Simulation summary

crystal & symmetry & case & functional & semilocal ionisation energy [eV] & semilocal electron affinity [eV] \\
\hline
HgZn3S4 & I-42m & (110) surface, against: water & r2SCAN+rVV10 & 6.19 & 4.47 \\
(100)-oriented TaOCl$_{2}$ surface & C2/m, no. 12 & - & r2SCAN+rVV10 & 5.97 & 4.83 \\
(100)-oriented defect chalcopyrite HgAl$_{2}$Te$_{4}$ surface & - & - & r2SCAN+rVV10 & 5.89 & 4.49 \\
(100)-oriented ordered CuAlSe$_{0.5}$S$_{1.5}$ surface & Pm, no. 6 & - & r2SCAN+rVV10 & 4.92 & 3.21 \\
(11-20)-oriented In$_{2}$TeO$_{6}$ surface & P321, no. 150 & - & r2SCAN+rVV10 & 7.17 & 4.88 \\
(100)-oriented defect chalcopyrite ZnGa$_{2}$Se$_{4}$ surface & - & - & r2SCAN+rVV10 & 6.65 & 4.60 \\
TlIF4 & P4/m & (001) surface, against: CdTe & r2SCAN+rVV10 & 5.69 & 2.91 \\
(111)-oriented Cd$_{2}$GeO$_{4}$ surface & Fddd, no. 70 & - & DFT (r2SCAN) & 5.85 & 4.20 \\
(0001)-oriented ilmenite-type TiSnO$_{3}$ surface & R-3, no. 148 & - & r2SCAN+rVV10 & 4.65 & 3.39 \\
(0001)-oriented K$_{2}$LiBi surface & P6$_{3}$/mmc, no. 194 & - & r2SCAN+rVV10 & 1.91 & 1.25 \\
defect chalcopyrite HgGa2S4 & I-4 & (102) surface & r2SCAN+rVV10 & 6.72 & 4.65 \\
CuAlGeSe4 & I-4 & (100) surface & r2SCAN+rVV10 & 6.07 & 4.71 \\
As4XeKrO6 & P1 & (001) surface & r2SCAN+rVV10 & 6.38 & 1.66 \\
(001)-oriented Cu$_{4}$TiS$_{4}$ surface & I-42m, no. 121 & - & r2SCAN+rVV10 & 6.23 & 4.64 \\
antifluorite potassium hexachloroplatinate & Fm-3m, no. 225 & (111) facet, atoms: as cut & r2SCAN+rVV10 & 6.56 & 4.58 \\
(01-12)-oriented PbMgF$_{6}$ surface & R-3, no. 148 & - & r2SCAN+rVV10 & 11.17 & 7.15 \\